DFT results

Crystal & Symmetry & Theory & Computed E_g^dir [eV] \\
\hline
PbSr2 & Pnma, orthorhombic & hybrid DFT (HSE06) & 0.28 \\